{"compound": "OH-terminated amorphous SiO2 (4.1 OH nm⁻²)", "system": "inhibitor layer of trichloro(propyl)silane (bound by Si(nPr)Cl3 + H* → SiC3H7Cl2* + HCl), 1.45 nm² surface unit cell, packing density 0.7 molecules/nm²", "method": "r²SCAN+rVV10", "remark": "one patch of a glass that a learned potential made; the slab has a lower form; this layer may not form", "highest occupied level of the slab (relative to vacuum) [eV]": -8.11, "lowest unoccupied level of the slab (relative to vacuum) [eV]": -1.97}
{"compound": "β-Si3N4(0001) functionalized with 6.0 NH2 and 6.0 NH per square nanometer", "system": "reaction N-H* + SiH2I2 → N-SiHI2* + H2 (first ligand exchange), computational cell spanning 1.50 nm^2", "method": "r²SCAN+rVV10", "highest occupied level of the slab (before the step, relative to vacuum) [eV]": -4.24, "lowest unoccupied level of the slab (before the step, relative to vacuum) [eV]": -0.54, "change in the cell's outward dipole (at the transition state, from the surface before the step) [e Å]": -0.81}
{"compound": "Si(100)-(2×1), with one H on each dimer atom, after replacing 5.1 H per nm² by Br", "system": "1.18 nm² cell", "method": "r²SCAN+rVV10", "remark": "this method missed its lab check on level shifts", "highest occupied level of the slab (relative to vacuum) [eV]": -5.91, "lowest unoccupied level of the slab (relative to vacuum) [eV]": -4.57}